Relaxed structures from a DFT study of Si on Ga's site near the interface of amorphous Al2O3 on amorphous InGaZnO4

They can include metastable forms and reference structures, such as a clean host or a free molecule. Learned potentials proposed many of the starting structures, and made any amorphous part.

A periodic cell (Al52Ga19In20O158SiZn20, net moment 1 μB), relaxed in r2SCAN:
270
Lattice="11 0 0 0 11 0 0 0 25.6374" pbc="T T T"
O 7.608 9.412 0.191
Si 8.488 4.242 0.281
O 0.315 9.883 0.266
In 2.614 3.899 0.511
Zn 3.47 0.486 0.695
O 5.734 7.129 0.676
Zn 7.046 0.157 0.846
O 8.993 5.594 1.043
In 9.442 9.052 1.044
O 5.677 3.164 1.117
In 3.625 7.507 1.098
O 1.45 7.717 1.128
Ga 5.674 5.237 1.15
In 0.065 6.169 1.223
O 3.822 5.37 1.345
O 8.877 3.099 1.382
Zn 10.884 2.885 1.587
O 3.329 9.761 1.603
O 0.136 0.986 1.685
O 2.952 2.142 1.651
Zn 1.461 9.595 1.888
O 0.843 4.43 2.199
O 5.751 0.243 2.351
O 8.705 10.595 2.402
Ga 5.787 2.089 2.544
O 9.669 7.577 2.57
O 6.417 5.493 2.883
Zn 8.446 5.949 3.045
Ga 10.277 0.263 3.121
O 4.314 7.677 3.11
Zn 8.814 2.952 3.427
Ga 2.828 2.022 3.469
O 0.374 9.746 3.506
In 4.259 9.864 3.508
O 7.225 2.022 3.672
O 1.046 6.708 3.654
O 4.598 2.657 3.88
Zn 4.986 4.684 4.017
Ga 1.297 4.858 3.985
Ga 10.752 7.986 4.015
O 2.875 0.339 4.137
In 7.343 10.909 4.147
O 9.363 4.583 4.204
Zn 2.871 7.094 4.283
In 6.018 7.314 4.348
O 10.043 1.515 4.436
O 1.614 3.001 4.389
O 6.001 9.38 4.513
O 3.184 5.169 4.562
O 7.934 6.87 4.993
O 2.925 8.816 5.127
Zn 1.589 10.198 5.068
O 8.787 10.067 5.441
O 6.185 4.186 5.527
Ga 5.626 2.42 5.551
Zn 0.095 2.961 5.671
O 10.664 8.133 5.806
O 6.555 0.915 5.91
O 0.815 4.934 5.892
In 8.313 4.932 5.981
O 5.018 6.803 6.145
In 2.748 4.082 6.418
In 9.728 0.59 6.475
O 4.064 2.335 6.597
In 8.658 8.244 6.601
O 0.803 10.776 6.747
Zn 0.274 6.54 6.798
O 9.633 2.699 6.976
In 3.847 8.296 6.953
Zn 2.663 0.94 7.132
O 1.432 2.563 7.203
O 4.113 10.405 7.316
Zn 5.646 5.402 7.397
O 9.386 6.3 7.394
O 1.72 7.691 7.642
In 6.313 10.837 7.658
O 7.397 4.455 7.81
O 7.011 8.826 7.779
Ga 0.781 9.308 7.915
O 3.986 4.518 8.048
O 8.398 0.436 8.13
In 8.049 2.573 8.525
O 6.033 1.887 8.628
Ga 4.367 2.721 8.574
O 10.087 9.059 8.654
In 0.211 3.096 8.831
Zn 8.501 5.545 9.04
O 3.284 1.186 9.114
O 4.173 8.331 9.061
Ga 3.842 10.226 9.231
O 5.926 6.128 9.282
O 1.924 9.784 9.361
O 10.89 1.158 9.558
Zn 2.242 7.61 9.606
O 9.405 3.836 9.66
In 6.299 8.169 9.656
O 5.662 10.405 9.825
O 1.68 3.931 10.025
In 9.315 10.925 9.992
Zn 1.596 0.549 10.098
Ga 9.978 7.922 10.183
Ga 4.689 5.29 10.335
O 8.307 7.087 10.252
O 4.525 3.424 10.399
O 0.482 6.942 10.415
Zn 6.082 1.282 10.55
O 8.032 1.529 10.582
O 3.2 6.404 10.775
Ga 2.862 3.028 11.203
O 9.755 9.39 11.347
In 1.194 5.342 11.628
O 2.166 1.414 11.682
In 9.188 2.853 11.718
O 3.403 9.342 11.803
O 5.442 5.919 12.023
Zn 7.537 6.283 11.976
Ga 4.239 7.502 11.97
O 5.914 8.477 11.974
O 5.204 1.221 12.241
O 10.964 3.664 12.276
O 8.13 4.539 12.412
Zn 5.027 10.319 12.357
O 2.817 4.234 12.569
O 10.099 1.06 12.763
Ga 0.921 1.282 13.008
Ga 9.808 8.964 13.154
O 8.332 7.743 13.259
Ga 2.301 9.105 13.288
Zn 4.355 4.896 13.421
O 0.56 8.284 13.438
O 3.267 7.346 13.504
Ga 5.925 2.038 13.678
O 0.564 5.623 13.672
O 7.777 2.18 13.767
Ga 6.711 8.437 13.769
O 1.562 10.761 13.841
O 5.872 3.845 14.037
Al 0.071 3.987 14.065
Al 7.76 4.049 14.062
O 6.276 10.191 14.059
O 0.977 2.486 14.353
Al 0.664 7 14.675
O 9.518 9.938 14.672
In 9.316 1.069 14.781
O 9.448 3.775 14.855
O 7.497 5.568 15.053
O 3.152 9.249 15.083
O 5.751 7.597 15.221
Al 3.668 7.516 15.313
O 5.321 1.444 15.368
O 4.136 5.698 15.351
Al 1.98 10.474 15.556
O 10.255 7.26 15.687
Al 6.2 10.93 15.655
O 3.089 3.402 15.832
Al 5.842 5.678 15.806
O 2.002 6.784 15.765
Al 8.679 6.505 16.034
Al 1.435 2.517 16.084
O 0.683 4.263 16.084
Al 2.467 5.048 16.088
O 7.829 0.338 16.223
Al 9.867 8.999 16.179
O 2.288 0.993 16.302
O 0.557 9.684 16.322
Al 4.622 2.766 16.393
O 8.193 8.237 16.363
O 10.559 1.867 16.517
Al 9.85 3.581 16.666
O 5.765 4.099 16.77
O 5.567 9.751 16.794
Al 6.522 8.2 16.919
O 8.968 5.163 17.2
O 8.096 2.832 17.266
O 3.989 7.673 17.3
O 6.653 6.37 17.375
Al 7.295 4.355 17.612
Al 7.905 1.17 17.771
O 2.812 10.2 17.754
O 4.34 1.956 17.925
O 2.523 5.196 17.872
Al 4.245 9.311 17.862
Al 1.08 9.614 18.011
Al 2.69 1.07 18.133
O 1.575 2.571 18.061
Al 2.747 6.872 18.309
O 10.166 9.116 18.377
O 10.361 3.532 18.496
O 1.39 7.968 18.498
Al 10.9 1.777 18.591
O 6.504 0.535 18.662
O 9.325 0.815 18.75
Al 1.17 4.279 18.676
O 6.726 8.486 18.714
O 0.883 0.185 18.809
O 0.167 5.766 18.967
Al 7.22 6.782 19.141
Al 9.474 5.064 19.176
Al 10.715 7.485 19.165
O 7.499 4.772 19.33
O 8.971 6.87 19.289
Al 5.158 1.54 19.466
Al 9.504 10.283 19.594
O 4.579 9.359 19.664
Al 6.403 9.969 19.789
O 3.389 0.935 19.895
O 3.467 6.71 19.927
O 0.43 1.881 20.405
O 1.833 4.173 20.405
O 5.994 6.393 20.392
O 6.048 2.832 20.453
O 8.03 10.108 20.483
Al 0.99 0.183 20.682
Al 4.848 7.746 20.738
Al 6.232 4.643 20.83
O 5.63 0.382 20.911
O 9.779 4.747 20.905
O 0.125 7.648 20.892
O 2.135 9.765 20.852
Al 3.792 10.527 20.932
Al 2.932 5.428 21.033
O 10.474 10.327 21.026
Al 1.163 2.947 21.536
O 6.19 8.781 21.477
O 4.382 4.561 21.642
Al 10.959 5.99 21.59
Al 6.609 1.723 21.803
Al 1.711 8.181 21.75
O 3.621 8.089 22.041
O 1.722 6.23 22.058
Al 7.635 9.528 22.101
O 7.3 4.77 22.349
O 8.289 2.265 22.41
Al 9.082 4.088 22.444
O 1.004 0.46 22.497
O 2.616 2.506 22.574
O 0.007 3.591 22.698
O 3.868 10.915 22.743
Al 10.647 10.196 22.82
Al 4.137 3.362 22.932
O 9.107 9.028 22.943
O 9.899 6.024 22.996
O 7.07 0.013 23.063
O 5.599 2.347 23.131
Al 2.458 0.846 23.313
O 0.822 8.845 23.259
O 5.126 6.304 23.689
Al 4.197 7.758 23.654
Al 5.334 10.722 23.747
Al 8.386 1.169 23.842
Al 6.711 5.677 23.758
Al 9.35 7.456 23.77
O 9.95 0.372 24.163
O 7.656 7.124 24.197
O 5.391 9.015 24.221
Al 0.077 3.908 24.395
O 9.265 3.965 24.491
O 4.102 3.448 24.694
O 2.869 7.959 24.758
O 2.083 0.514 24.957
Al 1.099 8.384 25.005
Al 5.665 2.416 25.06
O 5.056 0.689 25.197
O 7.406 1.673 25.202
O 1.063 5.09 25.22
O 10.345 7.646 25.224
Al 6.593 8.145 25.206
O 0.487 2.519 25.349
O 6.962 4.667 25.306
Al 0.365 0.702 25.487

A periodic cell (Al52Ga19In20O158SiZn20, charge +3), relaxed in r2SCAN:
270
Lattice="11 0 0 0 11 0 0 0 25.6374" pbc="T T T"
Si 8.349 4.145 0.044
O 7.555 9.341 0.207
O 0.238 9.805 0.24
In 2.67 4.008 0.509
O 8.227 2.55 0.555
Zn 3.425 0.494 0.739
O 5.761 7.159 0.715
Zn 6.44 10.663 0.87
O 5.63 3.167 1.115
In 3.613 7.536 1.105
O 1.407 7.629 1.101
In 9.399 8.935 1.071
O 9.056 4.95 1.228
Ga 5.692 5.299 1.169
In 0.033 6.037 1.166
O 3.854 5.418 1.37
O 3.299 9.728 1.613
O 0.091 0.824 1.75
O 2.78 2.177 1.687
Zn 0.587 2.62 1.82
Zn 1.425 9.521 1.835
O 0.95 4.424 2.199
O 5.426 0.298 2.285
Ga 5.93 2.062 2.518
O 9.718 7.302 2.502
O 8.826 10.212 2.668
O 6.46 5.464 2.89
Zn 8.469 5.74 3.107
O 4.377 7.655 3.119
Ga 10.332 0.092 3.242
O 7.499 1.702 3.357
Ga 2.967 1.983 3.539
O 0.46 9.582 3.523
In 4.261 9.825 3.548
O 1.179 6.641 3.683
O 4.742 2.59 3.878
Zn 8.893 2.709 3.979
Ga 1.396 4.805 4
Ga 10.798 7.82 3.961
Zn 5.095 4.633 4.088
O 2.906 0.305 4.201
O 1.6 2.917 4.298
O 9.404 4.444 4.3
Zn 2.982 7.028 4.328
In 6.108 7.304 4.338
In 7.547 10.787 4.342
O 6.088 9.368 4.427
O 10.152 1.304 4.609
O 3.277 5.073 4.593
O 8.002 6.82 5.009
Zn 1.623 10.067 5.067
O 3.038 8.763 5.162
O 6.386 4.027 5.447
Ga 5.638 2.36 5.642
Zn 0.191 2.815 5.711
O 10.696 8.009 5.739
O 8.865 10.084 5.791
O 6.657 0.909 5.93
O 0.872 4.855 5.89
In 8.355 4.937 6.054
O 5.099 6.733 6.13
In 2.777 4.079 6.478
O 4.059 2.311 6.579
In 8.78 8.191 6.735
Zn 0.351 6.484 6.782
O 0.959 10.68 6.773
In 9.911 0.475 6.931
O 9.678 2.632 7.036
In 3.984 8.265 6.978
Zn 2.737 0.859 7.116
O 1.49 2.515 7.22
O 4.229 10.367 7.337
O 9.469 6.215 7.426
Zn 5.688 5.456 7.513
O 1.841 7.595 7.609
In 6.422 10.801 7.718
O 7.011 8.745 7.784
O 7.401 4.469 7.854
Ga 0.904 9.195 7.917
O 4.046 4.494 8.046
O 8.398 0.405 8.411
O 10.175 8.898 8.485
O 6.03 1.88 8.587
In 8.04 2.579 8.563
Ga 4.371 2.701 8.593
In 0.234 3.091 8.826
O 3.323 1.147 9.092
Zn 8.533 5.549 9.092
O 4.232 8.289 9.082
O 10.895 1.029 9.251
Ga 3.898 10.183 9.259
O 5.962 6.113 9.374
O 1.985 9.732 9.363
Zn 2.296 7.54 9.597
O 9.448 3.849 9.662
In 6.347 8.173 9.707
O 5.704 10.399 9.856
Zn 1.601 0.536 9.979
O 1.68 3.956 10.009
Ga 10.012 7.963 10.121
O 8.34 7.121 10.243
In 9.357 0.219 10.428
O 4.523 3.404 10.416
Ga 4.73 5.271 10.428
O 0.503 6.958 10.391
Zn 6.016 1.32 10.548
O 7.919 1.757 10.646
O 3.218 6.37 10.804
Ga 2.843 3.044 11.202
O 9.748 9.39 11.305
O 2.097 1.429 11.571
In 1.194 5.372 11.639
In 9.138 3.048 11.737
O 3.439 9.349 11.774
Zn 7.523 6.402 12.009
Ga 4.248 7.503 11.993
O 5.944 8.459 11.99
O 5.43 5.92 12.093
O 5.178 1.224 12.251
O 10.989 3.654 12.292
O 10.064 1.026 12.384
Zn 5.033 10.323 12.382
O 8.122 4.677 12.462
O 2.782 4.209 12.6
Ga 0.848 1.294 12.882
Ga 9.809 8.995 13.131
Ga 2.286 9.129 13.234
O 8.334 7.802 13.287
O 0.542 8.315 13.402
Zn 4.327 4.871 13.462
O 3.222 7.378 13.489
O 0.493 5.66 13.639
Ga 5.957 2.032 13.663
O 7.827 2.216 13.721
O 1.517 10.791 13.739
Ga 6.713 8.48 13.814
O 5.875 3.832 14.019
Al 0.038 4.016 14.09
Al 7.718 4.114 14.082
O 6.273 10.234 14.065
O 0.691 2.338 14.359
Al 0.625 7.039 14.646
O 9.52 10.046 14.614
In 9.331 1.152 14.798
O 9.393 3.829 14.864
O 3.101 9.299 15.043
O 7.446 5.625 15.07
O 5.708 7.649 15.228
O 4.098 5.735 15.334
Al 3.613 7.564 15.298
O 5.328 1.487 15.358
Al 1.916 10.528 15.463
O 1.959 6.81 15.735
O 10.223 7.338 15.661
Al 6.192 10.976 15.667
O 3.04 3.417 15.759
Al 5.793 5.766 15.824
O 0.663 4.272 15.954
Al 2.425 5.071 16.047
Al 8.653 6.575 16.008
Al 1.379 2.524 16.056
O 7.824 0.396 16.227
Al 9.829 9.083 16.151
O 2.247 1.013 16.263
O 8.15 8.313 16.311
O 0.518 9.757 16.28
Al 4.592 2.814 16.354
O 10.505 1.915 16.563
Al 9.801 3.633 16.662
O 5.716 4.166 16.757
O 5.539 9.805 16.8
Al 6.499 8.265 16.924
O 8.963 5.241 17.193
O 8.066 2.912 17.263
O 3.939 7.722 17.275
O 6.628 6.436 17.38
Al 7.252 4.436 17.585
Al 7.875 1.244 17.77
O 2.426 5.238 17.835
O 2.782 10.25 17.775
O 4.301 2.006 17.888
Al 4.207 9.356 17.854
O 1.553 2.608 18.03
Al 1.05 9.674 17.965
Al 2.664 1.108 18.104
Al 2.696 6.913 18.276
O 10.109 9.188 18.334
O 1.325 8.004 18.426
O 10.383 3.627 18.454
Al 10.87 1.825 18.572
O 6.47 0.605 18.662
Al 1.171 4.295 18.73
O 6.716 8.549 18.716
O 0.83 0.224 18.794
O 9.277 0.901 18.773
Al 7.203 6.846 19.135
Al 10.677 7.579 19.142
Al 9.441 5.099 19.151
O 0.194 5.82 19.216
O 7.461 4.836 19.305
O 8.963 6.906 19.268
Al 5.109 1.602 19.437
Al 9.466 10.349 19.575
O 4.565 9.417 19.664
Al 6.376 10.046 19.773
O 3.375 0.987 19.879
O 3.457 6.752 19.881
O 0.419 1.925 20.386
O 5.972 2.912 20.426
O 1.889 4.158 20.411
O 5.982 6.467 20.398
O 7.995 10.144 20.479
Al 0.946 0.221 20.665
Al 4.817 7.807 20.723
Al 6.215 4.708 20.778
O 9.747 4.676 20.839
O 2.102 9.813 20.843
O 5.62 0.453 20.934
O 0.066 7.795 20.86
Al 3.751 10.578 20.917
Al 2.921 5.484 21.009
O 10.42 10.396 21.018
Al 10.93 6.042 21.35
Al 1.156 2.967 21.531
O 6.135 8.844 21.533
O 4.365 4.643 21.681
Al 1.659 8.213 21.713
Al 6.572 1.828 21.75
O 1.661 6.289 21.948
O 3.574 8.122 22.02
Al 7.619 9.555 22.09
O 8.256 2.283 22.345
O 7.271 4.789 22.29
Al 9.104 4.169 22.394
O 0.967 0.455 22.506
O 2.591 2.502 22.586
O 10.989 3.539 22.703
O 9.881 6.061 22.805
Al 10.625 10.179 22.79
O 3.829 10.945 22.751
Al 4.096 3.38 22.887
O 9.083 9.043 22.933
O 7.086 0.028 23.134
O 5.571 2.365 23.145
Al 2.404 0.85 23.333
O 0.769 8.819 23.264
Al 6.675 5.726 23.648
Al 4.145 7.856 23.636
Al 8.43 1.164 23.708
O 5.145 6.457 23.741
Al 9.371 7.442 23.675
Al 5.328 10.764 23.678
O 9.92 0.354 24.148
O 7.684 7.102 24.157
O 9.23 4.077 24.334
O 5.347 9.088 24.265
Al 0.048 3.802 24.401
O 4.053 3.49 24.665
O 2.837 7.982 24.767
O 2.033 0.557 25.001
Al 5.542 2.498 25.049
Al 1.05 8.317 24.992
O 7.455 1.883 25.127
Al 6.549 8.075 25.111
O 5.126 0.706 25.205
O 6.868 4.713 25.205
O 1.054 5.002 25.181
O 10.277 7.52 25.221
Al 0.267 0.641 25.495
O 0.253 2.451 25.46

A periodic cell (Al52Ga19In20O158SiZn20, charge +1), relaxed in r2SCAN:
270
Lattice="11 0 0 0 11 0 0 0 25.6374" pbc="T T T"
O 9.674 4.903 0.082
O 7.613 9.347 0.221
O 0.38 10.007 0.233
In 2.607 3.916 0.388
Zn 3.526 0.555 0.693
O 5.805 7.109 0.675
Zn 6.643 10.791 0.88
In 9.497 9.14 1.036
O 5.76 3.204 1.109
Ga 5.757 5.23 1.126
In 0.11 6.167 1.123
In 3.655 7.458 1.072
O 1.485 7.784 1.142
O 3.892 5.338 1.325
O 8.768 3.059 1.395
Zn 10.78 3.056 1.446
O 0.127 1.134 1.631
O 3.03 2.214 1.619
O 3.412 9.819 1.575
Zn 1.537 9.675 1.833
O 0.807 4.48 2.213
O 5.711 0.285 2.441
Ga 5.851 2.139 2.543
O 9.642 7.399 2.479
O 8.764 10.533 2.481
O 6.482 5.521 2.89
Ga 10.329 0.336 3.056
O 4.332 7.7 3.094
Zn 8.409 6.023 3.288
Ga 2.846 2.057 3.42
Zn 8.816 2.971 3.376
O 0.365 9.74 3.419
In 4.242 9.886 3.526
O 1.101 6.741 3.645
O 7.248 2.022 3.713
O 4.626 2.672 3.867
Ga 1.335 4.886 3.946
Ga 10.762 7.962 3.91
Zn 5.013 4.694 3.993
O 2.821 0.36 4.076
In 7.382 10.92 4.184
O 9.332 4.569 4.251
Zn 2.897 7.119 4.275
O 10.077 1.511 4.442
O 1.669 3.032 4.393
In 5.985 7.343 4.384
O 3.218 5.194 4.541
O 6.01 9.402 4.503
Zn 1.548 10.199 5.01
O 7.876 6.863 5.082
O 2.926 8.852 5.11
Ga 5.617 2.418 5.547
O 6.182 4.188 5.543
O 8.762 10.088 5.534
Zn 0.07 2.991 5.614
O 10.611 8.095 5.699
O 0.819 4.943 5.848
O 6.546 0.919 5.926
In 8.306 4.87 6.049
O 4.982 6.827 6.163
In 2.735 4.045 6.354
In 9.731 0.626 6.492
O 4.043 2.306 6.574
In 8.68 8.249 6.648
Zn 0.271 6.553 6.728
O 0.79 10.767 6.706
O 9.568 2.747 6.926
In 3.808 8.316 6.955
Zn 2.632 0.94 7.119
O 1.381 2.554 7.165
O 4.094 10.413 7.308
Zn 5.602 5.415 7.415
O 9.402 6.275 7.394
O 1.698 7.713 7.6
In 6.313 10.831 7.662
O 7.004 8.821 7.8
O 7.357 4.468 7.863
Ga 0.771 9.327 7.902
O 3.943 4.5 7.993
O 8.397 0.453 8.149
In 8.022 2.576 8.539
O 6.011 1.887 8.62
Ga 4.344 2.726 8.552
O 10.061 9.022 8.566
In 0.213 3.092 8.822
O 3.257 1.189 9.104
Zn 8.52 5.532 9.056
O 4.133 8.348 9.059
Ga 3.824 10.243 9.221
O 5.855 6.139 9.29
O 1.895 9.787 9.349
O 10.893 1.114 9.443
O 9.411 3.815 9.645
Zn 2.217 7.611 9.59
In 6.256 8.167 9.664
O 5.649 10.411 9.799
O 1.683 3.901 10.015
In 9.303 10.968 10.02
Zn 1.574 0.544 10.106
Ga 9.958 7.908 10.112
O 8.284 7.085 10.221
O 4.511 3.421 10.373
Ga 4.664 5.287 10.382
O 0.455 6.921 10.357
Zn 6.047 1.288 10.545
O 8.005 1.545 10.587
O 3.168 6.415 10.777
Ga 2.862 2.998 11.203
O 9.75 9.382 11.271
In 1.198 5.333 11.601
O 2.148 1.389 11.688
In 9.16 2.856 11.746
O 3.373 9.366 11.817
O 5.883 8.489 11.949
O 5.417 5.932 12.037
Zn 7.51 6.291 11.971
Ga 4.207 7.516 11.977
O 5.187 1.228 12.239
O 10.939 3.682 12.249
O 8.098 4.548 12.394
Zn 4.988 10.33 12.393
O 2.838 4.233 12.533
O 10.1 1.052 12.718
Ga 0.918 1.251 13.036
Ga 9.796 8.943 13.077
O 8.299 7.76 13.195
Ga 2.282 9.121 13.315
O 0.542 8.27 13.391
Zn 4.342 4.89 13.451
O 3.249 7.359 13.51
O 0.609 5.602 13.641
Ga 5.925 2.034 13.68
O 7.784 2.183 13.739
Ga 6.688 8.438 13.762
O 1.509 10.742 13.909
O 5.869 3.836 14.027
Al 0.059 3.99 14.044
Al 7.745 4.065 14.056
O 6.246 10.192 14.057
O 0.984 2.506 14.326
Al 0.664 6.983 14.633
O 9.493 9.938 14.571
In 9.308 1.072 14.772
O 9.436 3.803 14.833
O 7.473 5.58 15.043
O 3.117 9.24 15.1
O 5.75 7.609 15.223
O 4.133 5.699 15.347
Al 3.65 7.513 15.325
O 5.325 1.447 15.37
O 10.215 7.232 15.584
Al 1.939 10.432 15.647
O 1.98 6.779 15.747
Al 6.19 10.927 15.665
O 3.074 3.398 15.826
Al 5.834 5.688 15.833
Al 8.663 6.481 16.046
Al 9.838 8.969 16.025
Al 1.406 2.513 16.076
O 0.668 4.26 16.092
Al 2.451 5.048 16.082
O 7.835 0.303 16.215
O 2.239 0.988 16.311
Al 4.601 2.759 16.401
O 8.207 8.239 16.362
O 0.465 9.655 16.385
O 10.537 1.868 16.455
Al 9.837 3.57 16.664
O 5.752 4.096 16.785
O 5.55 9.751 16.803
Al 6.531 8.216 16.931
O 8.088 2.797 17.233
O 8.946 5.14 17.199
O 3.981 7.664 17.284
O 6.665 6.384 17.378
Al 7.298 4.31 17.62
O 2.736 10.151 17.706
Al 7.922 1.141 17.771
Al 4.204 9.308 17.848
O 4.292 1.907 17.905
O 2.538 5.204 17.855
Al 2.633 1.034 18.14
O 1.547 2.57 18.072
Al 0.993 9.566 18.098
Al 2.765 6.868 18.33
O 10.324 3.503 18.517
O 1.404 7.932 18.583
O 10.224 9.079 18.612
O 6.508 0.525 18.662
Al 10.905 1.79 18.677
Al 1.185 4.294 18.654
O 6.782 8.494 18.716
O 9.344 0.81 18.764
O 0.89 0.201 18.852
O 0.145 5.728 18.935
Al 7.242 6.786 19.143
Al 9.484 5.035 19.233
O 7.492 4.706 19.34
Al 10.728 7.425 19.313
Al 5.104 1.482 19.434
O 8.972 6.814 19.355
O 4.59 9.329 19.634
Al 9.519 10.306 19.673
Al 6.425 9.951 19.792
O 3.367 0.85 19.888
O 3.535 6.72 19.921
O 5.941 2.791 20.41
O 1.923 4.231 20.353
O 6.015 6.386 20.371
O 0.478 1.924 20.485
O 8.03 10.169 20.523
Al 1.017 0.2 20.735
Al 4.898 7.757 20.725
Al 6.163 4.614 20.757
O 5.59 0.311 20.893
O 2.099 9.734 20.871
O 9.77 4.7 20.995
Al 3.009 5.463 21.036
O 0.141 7.448 21.039
Al 3.783 10.432 20.962
O 10.482 10.38 21.103
Al 1.332 3.013 21.526
O 6.255 8.773 21.474
O 4.44 4.582 21.644
Al 6.552 1.626 21.705
Al 0.156 5.734 21.846
Al 1.709 8.145 21.785
O 8.246 2.143 22.031
O 3.697 8.223 22.011
O 1.93 6.296 22.137
Al 7.676 9.564 22.14
Al 8.811 3.871 22.203
O 7.217 4.723 22.286
O 2.765 2.433 22.467
O 1.057 0.45 22.555
O 0.538 4.029 22.677
O 3.913 10.896 22.795
Al 4.21 3.335 22.881
Al 10.671 10.226 22.878
O 9.148 9.046 22.99
O 7.13 0.075 23.087
O 5.623 2.264 23.096
Al 2.525 0.864 23.306
O 10.149 5.975 23.284
O 0.834 8.848 23.296
Al 4.236 7.863 23.628
Al 8.542 1.463 23.703
Al 6.749 5.697 23.701
O 5.206 6.433 23.69
Al 5.425 10.788 23.73
Al 9.45 7.466 23.794
O 9.229 3.414 23.941
O 9.979 0.493 24.141
O 7.736 7.116 24.136
O 5.461 9.083 24.239
Al 10.942 4.35 24.348
O 4.186 3.469 24.643
O 2.936 8.061 24.772
O 2.159 0.704 24.978
O 7.552 2.164 25.038
Al 5.731 2.517 25.024
Al 1.155 8.449 25.029
Al 6.628 8.082 25.134
O 7.053 4.67 25.195
O 1.272 5.282 25.185
O 5.287 0.715 25.273
O 0.486 2.753 25.255
O 10.35 7.743 25.304
Al 0.408 0.899 25.433
Si 8.456 3.711 25.521
